Relaxed structures from a DFT study of interstitial Be at the threading screw (c-type) dislocation in AlN (P63mc)

They can include metastable forms and reference structures, such as a clean host or a free molecule. Learned potentials proposed many of the starting structures, and made any amorphous part.

The defect in the dipole's cell (Al336BeN336), relaxed in r2SCAN:
673
Lattice="17.0646 -18.8737 2.4891 20.2065 18.8737 -2.4891 0 0 9.9566" pbc="T T T"
N 26.645 11.681 -1.426
N 15.846 14.353 -1.374
N 17.376 11.686 -1.348
N 20.456 11.706 -1.222
N 23.55 11.704 -1.247
N 18.908 14.42 -1.142
N 22.009 14.413 -1.08
Al 14.23 9.896 -1.018
Al 26.669 9.88 -0.877
Al 15.798 12.563 -0.853
N 20.448 17.121 -0.855
Al 15.792 7.231 -0.815
Al 17.346 9.898 -0.77
Al 25.093 7.211 -0.729
Al 20.443 9.904 -0.657
Al 23.552 9.903 -0.692
Al 25.12 12.583 -0.689
Al 18.885 7.205 -0.635
Al 21.986 7.212 -0.604
Al 18.895 12.602 -0.649
Al 22.005 12.597 -0.594
Al 17.334 15.298 -0.579
Al 17.329 4.513 -0.536
Al 23.523 4.526 -0.471
Al 20.423 4.514 -0.433
Al 20.452 15.291 -0.435
Al 18.875 1.817 -0.197
Al 21.955 1.821 -0.163
Al 25.014 1.838 -0.216
N 4.926 4.522 -0.128
Al 1.822 0.891 0.043
Al 17.311 -0.876 0.12
Al 20.431 -0.875 0.126
Al 4.909 0.89 0.063
Al 32.859 0.878 0.058
Al 35.998 0.879 0.058
N 32.824 4.479 0.129
N 7.985 4.629 0.089
Al 14.118 -0.921 0.21
Al 23.546 -0.869 0.195
Al 7.945 0.934 0.237
N 9.335 2.088 0.167
N 28.223 -1.918 0.388
Al 26.656 -0.902 0.426
N 9.598 7.223 0.409
Al 15.77 -3.578 0.505
Al 6.461 3.605 0.465
N 11.07 -4.506 0.595
Al 25.091 -3.571 0.611
N 11.157 4.518 0.591
N 11.154 9.905 0.561
N 29.786 -4.518 0.7
Al 11.058 1.501 0.672
N 29.691 4.422 0.659
Al 12.668 -3.533 0.825
Al 31.327 3.45 0.782
Al 7.981 6.361 0.807
N 12.705 7.215 0.769
Al 26.624 -6.297 0.935
Al 9.449 3.782 0.878
N 28.186 7.17 0.88
N 14.257 9.903 0.883
N 7.981 -4.489 1.044
Al 28.147 -3.663 1.029
N 12.865 1.969 1.044
N 26.635 9.872 1.023
N 15.813 12.6 1.044
N 31.369 -1.899 1.06
N 14.271 4.561 1.109
N 15.808 7.217 1.086
N 17.357 9.906 1.128
Al 11.132 -6.291 1.171
N 9.565 -1.74 1.209
Be 29.772 -1.585 1.244
N 26.579 4.502 1.177
Al 11.115 6.315 1.174
N 25.064 7.201 1.167
N 20.442 9.908 1.243
N 23.535 9.906 1.208
N 25.095 12.598 1.214
Al 9.572 -8.999 1.308
Al 29.742 -6.299 1.29
N 4.905 -4.472 1.327
Al 29.781 6.236 1.25
N 18.887 7.193 1.265
N 21.975 7.201 1.298
Al 12.671 9.008 1.328
N 18.905 12.619 1.25
N 21.998 12.612 1.306
N 17.358 15.332 1.317
N 17.329 4.481 1.363
N 23.503 4.5 1.43
Al 8.019 -6.303 1.541
Al 9.568 -3.62 1.5
N 6.435 -1.772 1.509
N 34.385 -1.723 1.525
N 20.416 4.487 1.468
Al 28.224 8.968 1.459
Al 14.23 11.693 1.47
N 20.458 15.315 1.463
Al 31.324 -3.662 1.565
N 3.354 -1.763 1.635
N 15.754 1.753 1.6
N 27.96 1.767 1.568
Al 12.695 3.687 1.566
Al 14.229 6.352 1.586
Al 15.785 9.013 1.624
N 18.855 1.777 1.704
N 21.936 1.785 1.738
N 24.96 1.804 1.683
Al 28.146 3.646 1.689
Al 26.64 6.316 1.661
Al 25.097 8.996 1.723
Al 26.655 11.65 1.656
Al 17.342 11.696 1.73
Al 15.787 14.385 1.697
Al 17.323 6.305 1.827
Al 18.887 9 1.801
Al 21.99 9.006 1.839
Al 23.553 11.694 1.831
Al 6.472 -3.607 1.898
N 1.813 0.934 1.941
N 35.963 0.943 1.95
Al 15.758 3.612 1.932
Al 20.428 6.307 1.934
Al 23.531 6.317 1.891
Al 20.444 11.701 1.855
Al 18.889 14.399 1.932
Al 3.361 -3.593 2.047
N 17.301 -0.926 2.015
N 20.428 -0.915 2.028
N 4.911 0.936 1.967
N 32.729 1.046 2.002
Al 25.058 3.638 2.036
Al 22.004 14.389 1.997
N 14.093 -0.974 2.131
N 23.546 -0.912 2.103
Al 32.776 -0.879 2.112
N 7.948 0.943 2.1
Al 18.863 3.61 2.104
Al 21.963 3.617 2.137
Al 7.89 -0.885 2.207
Al 10.682 -0.728 2.19
Al 14.121 0.95 2.202
Al 20.45 17.079 2.223
N 18.884 -14.362 2.294
N 18.876 -3.603 2.287
N 21.994 -3.597 2.328
Al 1.801 -0.9 2.329
Al 4.899 -0.905 2.308
N 26.642 -0.91 2.306
Al 35.949 -0.897 2.3
Al 29.141 0.591 2.333
N 15.761 -14.363 2.359
N 15.754 -3.616 2.401
Al 17.298 0.914 2.362
Al 20.398 0.919 2.417
Al 23.464 0.93 2.449
Al 26.41 0.927 2.407
N 10.967 0.989 2.425
N 6.479 3.63 2.37
N 17.324 -11.677 2.486
N 20.436 -11.663 2.471
N 18.881 -8.977 2.517
N 17.322 -6.293 2.499
N 20.436 -6.28 2.462
N 25.11 -3.594 2.514
N 23.53 -11.627 2.604
N 15.769 -8.999 2.619
N 21.989 -8.959 2.564
N 23.553 -6.278 2.577
Al 3.365 1.792 2.639
N 14.201 -11.682 2.655
N 14.209 -6.342 2.688
N 12.64 -3.685 2.73
Al 15.741 -1.766 2.743
Al 18.869 -1.774 2.697
Al 21.985 -1.769 2.741
Al 34.404 1.796 2.67
N 9.554 3.702 2.737
N 31.29 3.686 2.701
N 8.027 6.337 2.707
Al 17.332 -15.285 2.819
Al 20.433 -15.285 2.824
N 25.106 -8.97 2.755
N 26.658 -6.293 2.836
N 29.723 -1.06 2.773
Al 6.442 1.793 2.755
N 12.639 -9.001 2.868
Al 20.434 -4.465 2.947
N 28.2 -3.647 2.927
Al 25.091 -1.762 2.903
Al 4.916 4.497 2.947
Al 14.231 -15.296 2.952
Al 18.886 -12.586 3.007
N 11.067 -11.702 2.963
Al 17.331 -4.474 2.982
Al 9.495 1.854 3.033
Al 15.783 -12.59 3.093
Al 21.978 -12.573 3.068
Al 17.34 -9.891 3.13
Al 20.434 -9.874 3.106
Al 18.887 -7.174 3.08
Al 21.983 -7.16 3.123
N 11.085 -6.308 3.071
Al 23.538 -4.463 3.06
N 11.156 6.288 3.074
Al 23.521 -9.853 3.233
N 9.533 -9 3.206
Al 15.794 -7.203 3.19
N 29.779 -6.282 3.19
Al 14.244 -4.541 3.179
Al 7.98 4.532 3.22
Al 32.897 4.537 3.165
N 29.735 6.297 3.154
N 12.705 8.984 3.228
Al 12.669 -12.602 3.326
Al 14.231 -9.894 3.302
Al 25.078 -7.175 3.312
Al 12.73 -1.962 3.32
Al 28.181 -1.84 3.321
Al 31.366 1.967 3.276
N 7.96 -6.334 3.441
Al 26.613 -4.497 3.356
N 9.428 -3.727 3.37
N 28.191 8.985 3.36
N 14.266 11.679 3.368
Al 26.633 -9.863 3.49
Al 12.679 -7.21 3.467
N 31.331 -3.568 3.459
N 12.665 3.526 3.464
N 28.051 3.78 3.536
N 14.243 6.28 3.48
Al 9.565 7.206 3.48
N 15.806 8.983 3.522
Al 11.121 -9.914 3.602
Al 28.187 -7.177 3.615
N 26.59 6.353 3.559
N 25.073 9.008 3.622
Al 11.122 9.9 3.642
N 17.373 11.68 3.627
N 26.637 11.67 3.557
N 15.853 14.359 3.585
Al 11.104 -4.518 3.659
Al 11.071 4.505 3.689
Al 29.746 4.52 3.735
N 17.34 6.276 3.726
N 18.902 8.983 3.7
N 21.99 8.997 3.74
N 23.548 11.709 3.731
Al 9.568 -7.217 3.826
Al 29.736 -4.5 3.785
N 6.435 -3.575 3.808
N 10.97 -1.377 3.793
N 29.612 1.431 3.812
N 15.777 3.568 3.823
N 20.433 6.284 3.833
N 23.519 6.297 3.791
N 20.457 11.701 3.756
N 18.92 14.404 3.833
N 3.347 -3.567 3.947
N 25.05 3.605 3.938
Al 12.659 7.201 3.859
Al 28.214 7.2 3.949
N 22.015 14.412 3.898
N 32.841 -0.794 4.013
N 18.873 3.58 4.002
N 21.965 3.586 4.036
Al 14.225 9.891 3.962
Al 31.217 -1.781 4.131
N 7.914 -0.866 4.055
N 14.115 0.868 4.117
Al 26.662 9.878 4.105
Al 15.798 12.568 4.118
N 20.476 17.111 4.123
Al 7.971 -4.597 4.158
Al 9.293 -2.057 4.194
N 1.805 -0.87 4.229
N 4.891 -0.871 4.208
N 35.969 -0.862 4.195
Al 14.189 4.494 4.162
Al 15.769 7.199 4.163
Al 17.338 9.889 4.206
N 17.299 0.881 4.255
N 20.412 0.889 4.315
N 23.5 0.895 4.346
N 26.52 0.901 4.255
Al 12.448 1.771 4.278
Al 27.926 2.079 4.315
Al 26.584 4.624 4.291
Al 18.875 7.198 4.342
Al 25.076 7.237 4.252
Al 20.44 9.9 4.321
Al 23.545 9.91 4.288
Al 18.897 12.591 4.328
Al 25.119 12.587 4.29
Al 4.905 -4.499 4.405
Al 17.301 4.502 4.44
Al 21.979 7.211 4.376
Al 22.005 12.597 4.385
Al 17.351 15.274 4.399
N 3.405 1.822 4.537
Al 20.415 4.511 4.545
Al 23.515 4.525 4.508
Al 20.46 15.285 4.542
Al 6.439 -1.806 4.644
N 15.808 -1.821 4.639
N 18.9 -1.801 4.597
N 22.022 -1.794 4.643
Al 34.368 -1.779 4.585
Al 15.696 1.808 4.618
N 34.518 1.862 4.551
N 20.438 -15.251 4.724
N 17.326 -15.246 4.718
Al 3.354 -1.801 4.719
N 6.535 1.818 4.656
N 14.21 -15.228 4.844
N 20.454 -4.482 4.848
N 25.182 -1.781 4.806
Al 18.846 1.816 4.774
Al 21.953 1.825 4.824
Al 25.038 1.845 4.801
N 18.889 -12.564 4.906
N 17.339 -4.498 4.881
N 9.716 1.863 4.891
N 4.954 4.513 4.85
N 15.773 -12.56 4.992
N 21.995 -12.556 4.969
N 17.339 -9.884 5.029
N 20.446 -9.868 5.007
N 18.894 -7.181 4.98
N 22.007 -7.167 5.024
N 23.58 -4.475 4.963
Al 1.847 0.894 5.018
Al 36.039 0.901 5.013
Al 17.327 -17.078 5.115
N 23.551 -9.856 5.133
N 15.796 -7.221 5.089
N 14.272 -4.614 5.075
Al 17.348 -0.877 5.088
Al 20.448 -0.874 5.106
Al 4.952 0.887 5.052
Al 33.035 0.941 5.131
N 31.668 2.155 5.094
N 8.067 4.526 5.111
N 32.947 4.665 5.061
N 12.656 -12.53 5.212
N 14.217 -9.871 5.199
N 25.119 -7.176 5.212
N 12.915 -2.076 5.154
Al 14.305 -0.924 5.236
Al 23.569 -0.864 5.182
Al 8.143 0.927 5.165
N 26.695 -4.479 5.252
N 28.418 -1.743 5.252
Al 15.785 -14.383 5.442
Al 18.886 -14.384 5.371
N 26.667 -9.875 5.388
N 12.653 -7.207 5.369
Al 18.894 -3.569 5.366
Al 22 -3.562 5.407
Al 26.731 -0.839 5.387
N 9.612 7.209 5.377
Al 20.436 -11.675 5.549
N 11.093 -9.892 5.503
N 28.228 -7.189 5.513
Al 20.442 -6.263 5.54
Al 15.795 -3.593 5.466
Al 6.488 3.588 5.46
N 11.155 9.895 5.54
Al 17.342 -11.686 5.564
Al 18.891 -8.974 5.594
Al 21.984 -8.959 5.644
Al 17.346 -6.279 5.573
N 11.092 -4.506 5.559
Al 25.109 -3.551 5.603
Al 11.185 -1.502 5.648
Al 29.937 1.582 5.604
N 11.18 4.511 5.582
N 29.738 4.509 5.626
Al 14.24 -11.672 5.723
Al 23.52 -11.655 5.692
Al 15.802 -8.998 5.697
N 9.54 -7.205 5.727
Al 23.545 -6.257 5.657
N 29.801 -4.506 5.678
Al 25.086 -8.967 5.834
Al 14.271 -6.349 5.78
Al 9.585 3.534 5.801
Al 31.478 3.845 5.825
Al 8.023 6.304 5.778
N 12.702 7.201 5.755
Al 12.68 -8.999 5.945
Al 26.645 -6.269 5.913
Al 12.801 -3.774 5.86
N 28.183 7.202 5.853
N 14.258 9.889 5.86
Al 11.126 -11.686 6.047
Al 28.217 -3.549 5.981
N 9.377 -1.962 6.007
N 31.412 -1.848 6.03
N 14.261 4.492 6.045
N 26.643 9.9 6.005
N 15.836 12.558 6.017
Al 11.131 -6.306 6.135
N 7.969 -4.552 6.063
N 28.126 1.923 6.15
N 15.803 7.195 6.058
N 17.362 9.886 6.104
N 12.679 1.741 6.214
N 26.593 4.552 6.186
Al 11.113 6.294 6.163
Al 29.774 6.292 6.239
N 18.891 7.188 6.242
N 25.068 7.218 6.152
N 20.447 9.903 6.222
N 23.538 9.913 6.188
N 18.914 12.606 6.23
N 25.106 12.611 6.19
Al 9.575 -8.997 6.282
Al 29.742 -6.288 6.274
N 4.906 -4.466 6.305
N 17.332 4.484 6.342
N 21.981 7.198 6.276
Al 12.672 8.997 6.306
N 22.006 12.613 6.285
N 17.381 15.302 6.304
N 20.429 4.484 6.445
N 23.521 4.49 6.407
Al 28.226 8.992 6.44
Al 14.237 11.679 6.442
N 20.47 15.311 6.442
Al 8.013 -6.342 6.543
Al 9.546 -3.682 6.528
Al 31.334 -3.641 6.515
N 34.441 -1.771 6.486
N 6.485 -1.743 6.54
N 15.809 1.781 6.522
Al 12.676 3.623 6.499
Al 14.224 6.307 6.539
N 3.376 -1.761 6.62
Al 29.911 -0.994 6.576
Al 28.158 3.655 6.65
Al 15.784 8.997 6.597
Al 26.677 11.687 6.634
N 18.884 1.779 6.675
N 21.987 1.783 6.72
N 25.113 1.778 6.692
Al 26.646 6.347 6.661
Al 25.103 9.013 6.705
Al 17.356 11.672 6.709
Al 15.828 14.321 6.681
Al 17.326 6.304 6.805
Al 18.893 8.993 6.779
Al 21.997 9.005 6.817
Al 20.453 11.696 6.834
Al 23.563 11.702 6.809
Al 6.479 -3.601 6.878
N 1.864 0.933 6.918
N 4.966 0.938 6.946
N 36.081 0.938 6.913
Al 15.767 3.616 6.909
Al 20.433 6.304 6.911
Al 23.539 6.314 6.867
Al 18.907 14.387 6.913
N 17.373 -17.042 7.009
Al 3.367 -3.591 7.029
N 17.347 -0.924 6.994
N 20.456 -0.914 7.007
N 33.16 0.909 6.973
Al 25.087 3.63 7.016
Al 22.017 14.391 6.976
N 14.3 -0.94 7.101
N 23.584 -0.915 7.078
Al 32.895 -0.913 7.119
N 30.376 0.735 7.074
N 8.166 0.983 7.084
Al 18.873 3.611 7.079
Al 21.979 3.615 7.119
Al 8.116 -0.942 7.153
Al 11.576 0.709 7.189
Al 14.359 0.887 7.214
Al 20.464 17.078 7.197
N 18.903 -14.36 7.272
N 15.795 -14.345 7.342
N 18.892 -3.601 7.266
N 22.007 -3.595 7.306
Al 1.823 -0.901 7.308
Al 4.939 -0.903 7.292
N 26.765 -0.918 7.285
Al 35.983 -0.9 7.263
Al 17.343 0.917 7.336
N 20.445 -6.282 7.44
N 15.777 -3.617 7.373
N 11.27 -1.008 7.417
Al 20.434 0.92 7.392
Al 23.548 0.928 7.418
Al 26.737 0.986 7.382
N 6.504 3.627 7.355
N 17.34 -11.668 7.464
N 20.45 -11.667 7.45
N 18.89 -8.976 7.495
N 21.999 -8.967 7.544
N 17.334 -6.292 7.474
N 25.125 -3.584 7.497
N 23.556 -11.659 7.588
N 14.238 -11.624 7.625
N 15.784 -8.98 7.597
N 23.559 -6.276 7.556
Al 3.404 1.792 7.614
N 25.11 -8.978 7.732
N 14.226 -6.325 7.681
N 12.697 -3.699 7.72
Al 18.898 -1.773 7.68
Al 22.011 -1.765 7.719
Al 6.52 1.776 7.69
Al 34.585 1.792 7.689
Al 31.69 1.86 7.681
N 9.613 3.688 7.706
N 31.364 3.7 7.675
N 8.041 6.349 7.669
Al 17.353 -15.281 7.799
Al 20.452 -15.285 7.801
N 12.646 -8.982 7.847
N 26.661 -6.306 7.807
Al 15.813 -1.782 7.765
Al 14.255 -15.26 7.914
Al 20.445 -4.466 7.925
N 28.22 -3.662 7.874
Al 25.15 -1.734 7.863
Al 4.931 4.492 7.93
Al 18.897 -12.584 7.985
N 11.085 -11.665 7.956
N 11.089 -6.28 8.037
Al 17.345 -4.477 7.957
Al 23.549 -4.457 8.038
Al 12.757 -1.854 8.028
Al 15.797 -12.572 8.065
Al 21.992 -12.583 8.05
Al 17.348 -9.884 8.109
Al 20.442 -9.876 8.085
Al 18.894 -7.174 8.058
Al 21.99 -7.164 8.101
Al 8.01 4.548 8.15
N 29.726 6.242 8.142
N 11.16 6.311 8.065
Al 23.533 -9.872 8.21
N 9.536 -8.973 8.185
Al 15.807 -7.192 8.177
N 29.779 -6.301 8.172
Al 14.274 -4.523 8.206
Al 32.929 4.523 8.197
N 12.709 8.996 8.206
Al 12.727 -12.502 8.32
Al 14.249 -9.86 8.283
Al 25.082 -7.182 8.287
Al 26.626 -4.508 8.308
Al 9.526 1.966 8.291
N 28.193 8.969 8.341
N 14.269 11.68 8.343
Al 12.684 -7.192 8.441
N 7.999 -6.272 8.438
N 31.407 -3.697 8.407
N 9.579 -3.525 8.426
N 29.881 -1.302 8.394
N 12.817 3.729 8.368
N 14.283 6.336 8.44
Al 26.635 -9.878 8.466
Al 28.204 -1.924 8.475
Al 9.566 7.211 8.463
N 15.817 9.002 8.497
Al 11.124 -9.883 8.585
Al 28.187 -7.187 8.594
N 28.102 3.53 8.551
Al 11.144 4.524 8.65
N 26.617 6.296 8.554
N 25.085 8.996 8.602
Al 11.12 9.898 8.619
Al 11.174 -4.5 8.658
Al 29.766 4.433 8.718
N 17.352 6.286 8.707
N 18.907 8.987 8.68
N 21.993 8.998 8.717
Al 9.584 -7.192 8.818
Al 29.761 -4.514 8.751
N 6.464 -3.558 8.769
N 11.282 1.368 8.781
N 15.806 3.581 8.819
N 20.44 6.286 8.811
N 23.524 6.294 8.765
Al 12.676 7.217 8.825
N 3.364 -3.565 8.928
Al 29.948 0.521 8.874
N 25.04 3.593 8.907
Al 28.223 7.176 8.94
N 32.888 -0.895 9.001
N 18.888 3.581 8.978
N 21.97 3.587 9.017
Al 8.05 -4.487 9.118
N 8.124 -0.861 9.067
N 14.336 0.868 9.06
Al 31.386 -1.988 9.186
Al 9.788 -1.764 9.224
N 1.822 -0.872 9.207
N 4.942 -0.869 9.185
N 35.983 -0.87 9.167
N 17.351 0.881 9.235
Al 12.955 2.06 9.189
Al 26.633 4.52 9.245
Al 14.27 4.602 9.163
N 20.42 0.885 9.288
N 23.484 0.881 9.307
N 26.505 0.869 9.294
Al 4.933 -4.486 9.381
N 3.371 1.822 9.513
Al 6.541 -1.798 9.561
N 18.873 -1.801 9.58
N 22.001 -1.799 9.621
Al 34.408 -1.802 9.575
N 31.316 1.734 9.57
N 6.451 1.834 9.585
Al 28.046 1.793 9.63
N 34.441 1.813 9.588
N 17.349 -15.246 9.702
N 20.456 -15.25 9.702
Al 3.384 -1.798 9.689
N 15.732 -1.806 9.667
Al 15.801 1.813 9.661
N 14.239 -15.241 9.824
N 20.44 -4.483 9.826
N 25.134 -1.807 9.768
N 18.892 -12.56 9.885
N 17.315 -4.491 9.86
N 23.561 -4.485 9.94
N 12.552 -1.859 9.886
N 15.778 -12.553 9.967
N 22.001 -12.561 9.95
N 17.332 -9.873 10.009
N 20.443 -9.867 9.986
N 18.883 -7.177 9.96
N 21.998 -7.17 10.001
Al 17.39 -17.08 10.099
N 23.547 -9.86 10.107
N 15.77 -7.191 10.075
N 14.193 -4.517 10.097
N 12.673 -12.541 10.22
N 14.213 -9.867 10.183
N 25.104 -7.192 10.187
N 26.655 -4.536 10.21
N 12.637 -7.201 10.34
Al 18.879 -3.569 10.344
Al 15.803 -14.374 10.414
Al 18.901 -14.38 10.35
N 26.665 -9.874 10.367
Al 21.988 -3.566 10.384
Al 17.343 -11.68 10.542
Al 20.439 -11.674 10.527
N 11.086 -9.901 10.484
N 28.22 -7.195 10.495
Al 20.434 -6.263 10.518
Al 18.888 -8.971 10.573
Al 21.982 -8.961 10.62
Al 17.334 -6.271 10.556
Al 23.536 -6.265 10.632
Al 14.249 -11.668 10.716
Al 23.526 -11.657 10.661
Al 15.791 -8.981 10.679
N 9.542 -7.201 10.715
Al 25.079 -8.974 10.811
Al 14.229 -6.297 10.753
Al 12.674 -8.994 10.924
Al 11.117 -11.704 11.024
N 17.336 -17.053 12
